Simulation summary

SrPbN2 (I-42d, No. 122) by revM06 => computed bandgap energy 2.65 eV
Na2SrPbBr6 (R3, No. 146) by TPSSh => computed bandgap energy 4.76 eV
BaAuAgSnGe (C2) by HSE06 => computed bandgap energy 0.00 eV
V3Li (Cmmm) by HSE12s => computed bandgap energy 0.00 eV
wolframite InTaO4 (P2/c) by B3PW91 => computed bandgap energy 5.53 eV
ZnHgSe2 (Cmmm) by HSE06 => computed bandgap energy 1.02 eV
InGaZnO4 (R3m), +4.5% shear strain between [0001] and [11-20] by evGW0@PBEsol => computed bandgap energy 3.15 eV; vs experiment: unstrained InGaZnO4 (R-3m): band gap = 3.5 eV (single crystal)
La2RhGa (Amm2, No. 38) by OFR2 => computed bandgap energy 0.00 eV
RbPdH3 (P6_3/mmc, No. 194) by HSE06 => computed bandgap energy 0.00 eV
In6AlP7 (I-4m2, No. 119) by PBEsol => computed bandgap energy 0.84 eV
Ga3Al3TeSe2S3 (P31m, No. 157), under biaxial strain of -1% in the (0001) plane by LDA => computed bandgap energy 1.12 eV
Au2ZnSiS4 (Pmn21), -2.4% biaxial strain in the (001) plane by PBEsol (remark: doubtful: two programs disagree under PBEsol) => computed bandgap energy 1.01 eV
Cd2GeSiAs3P (P1, No. 1) by HSE06 => computed bandgap energy 1.26 eV
SnGeO4 (Cmmm, No. 65), (001)-plane biaxial strain: +3%, cell clamped out of plane by PBEsol+SOC => computed bandgap energy 0.48 eV
Hf3SnO8 (I-42m, No. 121), (001)-plane biaxial strain: +3.6%, cell clamped out of plane by DD-RSH-CAM => computed bandgap energy 6.03 eV
Y2AlInCl8 (P-1, No. 2) by r2SCAN+rVV10 => computed bandgap energy 2.56 eV